PBE predicts that corundum-type In2O3 (space group R-3c) has a relative energy vs. the Ia-3 polymorph of 29.71 meV atom⁻¹.

r2SCAN gives La2O3 (lanthana) (space group P6/mmm, No. 191) a relative energy vs. the Ia-3 polymorph of 261.1 meV atom⁻¹.